{"compound": "Ir(111)-(2×2)-O (θ = 1/4, fcc sites)", "system": "surface Ir atom (bonded to 9 Ir, and to P of the adsorbate; 1.2 Å below the adsorbate-free surface's top heavy atom) beside reacted PH3 (split into HP (on Ir and O), OH (with O from the slab, with no bond to the surface) and H (on Ir)), coverage 0.98 per nm²", "method": "r2SCAN+rVV10", "remark": "other products may be lower", "shortest Ir-Ir bond distance [Å]": 2.72, "length of the longest iridium–iridium bond [Å]": 2.78, "bond length between surface Ir and adsorbate P [Å]": 2.22}